amorphous InGaZnO4 of low density (5.24 g/cm³), O atom (bonded to 1 In, 1 Ga and 2 Zn at 1.88 to 2.29 Å), defect-free, quenched sample 8 | LAK on r2SCAN geometries (remark: such values missed their lab check; a learned potential made the glass; the sign means little, as η is near 1) | quadrupole coupling C_Q of ¹⁷O: -1.61 MHz